{"formula": "bare MgO (100) substrate", "case": "B atom (in B2H6; bonded to 4 H) of reacted B2H6 (rearranged), surface coverage 0.71 nm⁻²", "xc": "r²SCAN on r²SCAN+rVV10 geometries", "remark": "other products may be lower", "Bader charge of B (ground state) [e]": 1.79, "Bader charge of B (with the core hole, counting its charge) [e]": -0.01, "adsorbate's gain of Bader electrons with the core hole (which overstates the charge transfer)": 0.17}
{"formula": "reactant-side complex (gas-phase protolysis, YCl3 + N2H4 → Y(NH2NH)Cl2 + HCl)", "case": "total electron spin 0", "xc": "ωB97X-D3(BJ)", "entropy at 298 K and 1 bar relative to the separated reactants [J/(mol K)]": -144.0, "total Hirshfeld charge on the first reactant's atoms [e]": -0.40}
{"formula": "one Zr adatom on a bare (001)-oriented surface of the tetragonal W2N polymorph with the β-Mo2N crystal structure", "xc": "transition-state theory on r²SCAN+rVV10 with rev-vdW-DF2's prefactor", "remark": "this method missed its lab check on barriers; the slab's magnetism may be an artefact; the surface is metastable, as it has a lower form", "rate per path of hopping in the easiest direction (25 °C) [s⁻¹]": 9.6e-07, "rate per path of hopping in the easiest direction (100 °C) [s⁻¹]": 0.0047, "rate per path of hopping in the easiest direction (250 °C) [s⁻¹]": 75, "rate per path of hopping in the easiest direction (400 °C) [s⁻¹]": 16000}
{"formula": "amorphous gallium-zinc oxide (5:1 Ga:Zn)", "case": "O atom (bonded to 3 Ga; 3.16 Å from the defect) at an O vacancy (charge +2; the missing O was bonded to 2 Ga and 1 Zn; nearest metals Ga at 1.6 Å, Ga at 2.4 Å, Zn at 2.8 Å, Ga at 3.4 Å and Ga at 3.6 Å)", "xc": "r2SCAN meta-GGA", "remark": "such values missed their lab check; a learned potential made the glass", "quadrupole coupling C_Q of ¹⁷O [MHz]": 5.70, "field-gradient asymmetry η": 0.32}
{"formula": "ferroelectric LiTaO3", "case": "Fe at the Ta position, Δμ_i = 0 for all elements, relative to the elemental phases", "xc": "HSE06 hybrid DFT", "remark": "a hybrid suits this metal reservoir poorly; not checked against measurements", "formation energy with Fermi level in mid gap [eV]": 6.32, "most stable charge with Fermi level in mid gap [e]": -2, "formation energy with Fermi level at valence band top (charge +4) [eV]": 4.25, "formation energy with Fermi level at valence band top (charge +3) [eV]": 4.91, "formation energy with Fermi level at valence band top (charge 0) [eV]": 8.70, "formation energy with Fermi level at valence band top (charge -2) [eV]": 11.74}
{"formula": "GaAs", "case": "interstitial Cl, most stable configuration on the diffusion path", "xc": "DFT (PBEsol)", "remark": "the same calculation in r2SCAN missed its lab check", "relaxation volume (charge -1, Fermi level at the valence band top) [Å³]": 25.0, "relaxation volume (charge -1, Fermi level at the conduction band bottom) [Å³]": 7.9}
{"formula": "SrF2(111) facet", "case": "reaction Sr(py)2* + 2 F* → Sr vacancy + SrF2(py)2(g) (py = pyridine) at a top Sr atom (originally bonded to 7 F), 1.29 nm² surface cell", "xc": "rev-vdW-DF2//r²SCAN+rVV10", "remark": "not checked against measurements; a state may be metastable; crowded by its periodic images", "desorption energy of the etch product [eV]": 5.27}
{"formula": "the gas-phase oxidative addition Rh(C2H4)2(acac) + CH4 → RhH(C2H4)2(acac)(CH3)", "case": "acac: acetylacetonate", "xc": "ωB97X-D3(BJ)", "remark": "a species has a lower, rearranged form", "Hirshfeld charge on the Rh in the product [e]": 0.41}
{"formula": "diamond cubic Si", "sg": "Fd-3m", "case": "Au on Si's site next to Ga on Si's site, charge 0, spin 1, about C3v symmetry, nucleus: Si with 4 Si at 2.36 to 2.37 Å, 5.82 Å from the atom with the most spin, mean of 3 alike", "xc": "HSE06 hybrid DFT", "remark": "the ground state is unsure", "net spin on the atom (in its Voronoi cell) [electrons]": 0.020, "net s spin on the atom (in its PAW sphere) [electrons]": 0.001, "net p spin on the atom (in its PAW sphere) [electrons]": 0.008, "net d spin on the atom (in its PAW sphere) [electrons]": 0.001}
{"formula": "pristine C54 TiSi2(001)", "case": "Cl atom (bonded to Ti of the surface) of reacted SiMeCl3 (split into CH3Cl2Si (on Si and Ti) and Cl (on Ti)), surface coverage 0.64 nm⁻²", "xc": "RPBE ΔSCF on r²SCAN+rVV10 geometries", "remark": "not checked against measurements; the thin slab distorts; the surface is metastable, as it has a lower form; other products may be lower", "core-level Cl 2p3/2 binding-energy shift (relative to Cl bonded to Si in gaseous SiMeCl3, after adding the adsorbate-free surface's work function) [eV]": -4.34}
{"formula": "non-crystalline In–Ga–Zn oxide with [In]:[Ga]:[Zn] = 1:4:1", "case": "O atom (bonded to 2 In and 1 Ga; 3.52 Å from the defect) at interstitial H (charge -1; as a hydroxyl; nearest metals Ga at 2.5 Å, Ga at 2.6 Å, In at 2.8 Å, Ga at 2.8 Å and Ga at 3.6 Å)", "xc": "HSE06 on r²SCAN geometries", "remark": "such values missed their lab check; a learned potential made the glass; metals trap two of the electrons, and in HSE06 such forms are almost never as stable as charge +1", "quadrupole coupling C_Q of ¹⁷O [MHz]": 5.13}
{"formula": "hydroxylated hexagonal La2O3(0001), with 10.0 OH per nm²", "case": "surface O atom (bonded to H and 2 La; accepting an H bond from O; 0.2 Å above the adsorbate-free surface's top heavy atom) beside intact adsorbed MeOH, coverage 0.83 per nm²", "xc": "r²SCAN on r²SCAN+rVV10 geometries", "remark": "one of several forms of this termination; the surface is metastable, as it has a lower form; a bond of the surface opens; a little less sure, as it converged slowly", "Bader charge of O (with the core hole, counting its charge) [e]": -0.82}
{"formula": "GaSe-type Ga2SSe homobilayer with S-terminated inner faces, Se-terminated outer faces and Ga pairs mid-layer, sliding from the AbbA BccB to the AbbA CaaC stacking", "case": "bottom-up stacking notation, uppercase anions", "xc": "optB86b-vdW", "remark": "not checked against measurements", "lattice constant (fixed at the lone layer's) [Å]": 3.684, "change in the electrostatic potential step (vacuum above minus below) [mV]": 16.9, "switchable 2D polarization (half the magnitude of the change in the vertical dipole per area) [pC/m]": 0.075, "2D elastic constant C11 of one layer [N/m]": 79.4, "2D elastic constant C12 of one layer [N/m]": 18.2}
{"formula": "1L Ga2Se2Te (α-In2Se3 prototype, bottom→top Se-Ga-Te-Ga-Se)", "case": "lowest-energy 1×2 search result, polar form's cell, space group P21", "xc": "r²SCAN+rVV10", "remark": "not checked against measurements; rough, as the gap is nearly or fully closed; the gap closes away from the polar form, so it's sensitive to the k-mesh; the polar form is unstable; only roughly relaxed, and may have returned to the polar or another known form", "energy relative to the polar form [meV per 5-atom cell]": -152.00}
{"formula": "Br-doped In2O3 (Ia-3, 9.5×10²⁰ cm⁻³, 2.08% of O sites substituted)", "case": "periodic charge-neutral doping, pristine r2SCAN lattice constants, SOC not included", "xc": "HSE06 on r²SCAN geometries", "remark": "not checked against measurements", "Fermi level above the conduction band edge [eV]": 1.219}
{"formula": "alpha-quartz SiO2", "sg": "P3_221", "case": "Hg at the Si position, charge +1, spin 3/2, about C1 symmetry, nucleus: O with 1 Si at 1.69 Å and 1 Hg at 1.98 Å, 2.99 Å from the atom with the most spin", "xc": "HSE06 hybrid DFT", "remark": "a lower, rearranged state exists; the ground state is unsure", "net p spin on the atom (in its PAW sphere) [electrons]": 0.604}